hybrid DFT (HSE06) gives the Se 3d5/2 core level of O3PdSe (space group P21/m) a binding energy from the valence band top of 56.26 eV.
DFT (r2SCAN) gives the In 3d core level of As7In8P (space group F-43m) (reference: indium, in space group 139) a binding energy from the valence band top of 443.93 eV, a binding energy shift of 0.03 eV, an initial state part of the shift of -0.50 eV and a screening part of the shift of 0.53 eV.
DFT (r2SCAN) predicts that the Al 2p core level of Al3CuP2Se2 (space group P-4m2) (reference: aluminium, in space group 225) has a binding energy from the valence band top of 73.71 eV, a binding energy shift of 1.01 eV, an initial state part of the shift of 0.20 eV and a screening part of the shift of 0.81 eV.
DFT (r2SCAN) predicts that the P 2p core level of purpurite (MnO4P) (reference: CoP, in space group 62) has a binding energy from the valence band top of 131.55 eV, a binding energy shift of 2.05 eV, an initial state part of the shift of -0.22 eV and a screening part of the shift of 2.27 eV.
DFT (r2SCAN) gives the O 1s core level of Bi2O2Se (space group I4/mmm) (reference: IrO2, in space group 136) a binding energy from the valence band top of 528.96 eV, a binding energy shift of -1.04 eV, an initial state part of the shift of -1.47 eV and a screening part of the shift of 0.43 eV.
hybrid DFT (HSE06) predicts that the O 1s core level of BGO (Bi4Ge3O12) has a binding energy from the valence band top of 527.18 eV.
hybrid DFT (HSE06) predicts that the O 1s core level of Ba3Lu2O6 (space group I4/mmm) has a binding energy from the valence band top of 526.11 eV.
DFT (r2SCAN) gives the O 1s core level of Gd3RuO7 (space group Cmc21) (reference: IrO2, in space group 136) a binding energy from the valence band top of 528.08 eV, a binding energy shift of -1.92 eV, an initial state part of the shift of -2.85 eV and a screening part of the shift of 0.92 eV.
DFT (r2SCAN) predicts that the Hf 4f core level of HfO4Zr (space group Cmmm) (reference: hafnium, in space group 194) has a binding energy from the valence band top of 14.37 eV, a binding energy shift of 0.17 eV, an initial state part of the shift of -1.82 eV and a screening part of the shift of 1.99 eV.
hybrid DFT (HSE06) gives the Se 3d5/2 core level of SSe7Zn8 (space group F-43m) a binding energy from the valence band top of 52.53 eV.
hybrid DFT (HSE06) gives the Al 2p3/2 core level of In7AlP8 (space group F-43m) a binding energy from the valence band top of 72.88 eV.
hybrid DFT (HSE06) predicts that the O 1s core level of InNbO4 (space group P2/c) has a binding energy from the valence band top of 526.34 eV.